Simulation summary

magnesium oxide, copper substituting for magnesium (Cu_Mg), charge +1, spin 1, about Oh symmetry, nucleus: Cu with 6 O at 2.03 Å, part of the defect and with the most spin / DD-PBE0 on HSE06 geometries (remark: not checked against measurements) / quadrupole coupling eQVzz/h of ⁶³Cu 0.00 MHz
α-aluminum oxide in R-3c, no. 167, copper-nitrogen pair (Cu_i–N_O), charge +3, spin 3/2, about C1 symmetry, nucleus: Cu with 5 O at 1.91 to 1.98 Å, 1 N at 1.93 Å and 1 Al at 2.28 Å, part of the defect, 1.93 Å from the atom with the most spin / r2SCAN on HSE06 geometries (remark: not checked against measurements) / quadrupole coupling eQVzz/h of ⁶³Cu 29.6 MHz